At the DFT-r2SCAN level, Cu₂InGaTe₄ (#82) shows a calculated density of 5.488 g/cm3, an average nearest-neighbor distance of 2.517 Å, an a-axis length of 6.137 Å, a c of 13.21 Å and a ⟨d⟩ from the Te site to its 3 NNs of 2.653 Å.